Simulation summary

CH3CHCH adsorbed on N/Ti-terminated TiN(100) by rev-vdW-DF2 -> net charge of the adsorbed species by Bader analysis -0.57 e, adsorbate-induced work function change, one adsorbate per 1.07 nm² 0.34 eV, largest harmonic frequency of the adsorbed species 2991 cm-1
Ta((CH3)3CNH2)(NH2) adsorbed on N-terminated ε-TaN(10-11) by rev-vdW-DF2 -> net charge of the adsorbed species by Bader analysis 0.85 e, adsorbate-induced work function change, one adsorbate per 1.12 nm² -1.63 eV, largest harmonic frequency of the adsorbed species 3420 cm-1
W(CO)<sub>6</sub> adsorbed on the clean MgO(100) surface, coverage 0.71 × 10¹⁴ cm⁻², molecular state by r2SCAN+rVV10 -> net charge of the adsorbed species by Bader partitioning -0.45 e, vacuum-level change caused by the adsorbate 1.07 eV
Si(nPr)(OMe)3 adsorbed on bare Mo(110), coverage 0.65 × 10¹⁴ cm⁻², molecular state by r2SCAN+rVV10 (remark: at best metastable, as a reacted form is lower in r2SCAN+rVV10) -> net charge of the adsorbed species by Bader partitioning -0.14 e, ΔWF on adsorption -1.60 eV
O(ads) on Ru(0001) with 1.9 C5H4Et(ads) per nm² already present, supercell area of 1.59 nm² by rev-vdW-DF2 -> net charge of the adsorbed species by Bader analysis -0.90 e, adsorption-induced work function shift Δφ -0.07 eV, largest harmonic frequency of the adsorbed species 455 cm-1
Mo(CO)6(ads) on bare β-phase Mo2N(001), not dissociated, surface concentration 0.69E14 cm-2 by r2SCAN+rVV10 (remark: the surface is metastable, as it has a lower form; at best metastable, as a reacted form is lower in r2SCAN+rVV10) -> net charge of the adsorbed species by Bader partitioning -2.70 e, ΔWF on adsorption 0.89 eV
SiClOC(CH<sub>3</sub>)(CHC(CH<sub>3</sub>)(O)) adsorbate on the Co/Si-terminated (100) surface of CoSi by rev-vdW-DF2 -> net charge of the adsorbed species by Bader analysis -0.71 e, adsorbate-induced work function change, one adsorbate per 1.17 nm² -0.47 eV, largest harmonic frequency of the adsorbed species 3068 cm-1
HfCl<sub>4</sub> adsorbed on the fluorinated m-HfO<sub>2</sub>(-111) surface with a surface F density of 18.3 nm⁻², coverage 0.76 × 10¹⁴ cm⁻², molecular state by r2SCAN+rVV10 (remark: partly dissociated, with a bond stretched by over 18%; the surface is metastable, as it has a lower form; a bond of the surface opens) -> net charge of the adsorbed species by Bader partitioning 0.12 e, vacuum-level change caused by the adsorbate 0.34 eV
SiHOC(CF3)(CHC(CF3)(O)) adsorbed on Ir(211) by rev-vdW-DF2 -> net charge of the adsorbed species by Bader analysis -0.19 e, adsorbate-induced work function change, one adsorbate per 1.82 nm² 0.24 eV, largest harmonic frequency of the adsorbed species 3040 cm-1
GeH<sub>4</sub> on an AlN(0001) slab with NH<sub>2</sub> on three out of four top Al atoms and NH<sub>3</sub> on the others, coverage 1.00 × 10¹⁴ cm⁻², molecular state by r2SCAN+rVV10 (remark: the slab has an unscreened polarization field) -> net charge of the adsorbed species by Bader partitioning 0.00 e, vacuum-level change caused by the adsorbate 0.08 eV
CO adsorbate on F-modified α-cristobalite SiO<sub>2</sub>(101) (F: 4.9 nm⁻²), coverage 0.61 × 10¹⁴ cm⁻², molecular state by r2SCAN+rVV10 -> net charge of the adsorbed species by Bader partitioning 0.01 e, vacuum-level change caused by the adsorbate -0.04 eV
W(NtBu)2(NMe2)2 adsorbed on Si(100)-(2×1), with one H on each dimer atom, coverage 0.42 × 10¹⁴ cm⁻², molecular state by r2SCAN+rVV10 -> net charge of the adsorbed species by Bader partitioning -0.01 e, vacuum-level change caused by the adsorbate -0.03 eV
NH* on Rh(111) by rev-vdW-DF2 -> net charge of the adsorbed species by Bader analysis -0.49 e, adsorbate-induced work function change, one adsorbate per 1.01 nm² -0.33 eV, largest harmonic frequency of the adsorbed species 3350 cm-1
SiH2(NMe2)2 adsorbed on bare NiSi(010), in the setting Pnma, whose b is the shortest axis, coverage 0.89 × 10¹⁴ cm⁻², molecular state by r2SCAN+rVV10 (remark: the thin slab distorts; the surface is metastable, as it has a lower form) -> net charge of the adsorbed species by Bader partitioning -0.20 e, ΔWF on adsorption -1.39 eV
HfF adsorbate on the Hf/N-terminated HfN(100) facet by rev-vdW-DF2 (remark: the program warned about an electronic state) -> net charge of the adsorbed species by Bader analysis 0.09 e, adsorbate-induced work function change, one adsorbate per 1.03 nm² 1.24 eV, largest harmonic frequency of the adsorbed species 581 cm-1
SiMe3Cl adsorbed on bare α-Al2O3(0001), coverage 0.73 × 10¹⁴ cm⁻², molecular state by r2SCAN+rVV10 (remark: at best metastable, as a reacted form is lower in r2SCAN+rVV10) -> net charge of the adsorbed species by Bader partitioning 0.01 e, vacuum-level change caused by the adsorbate -0.73 eV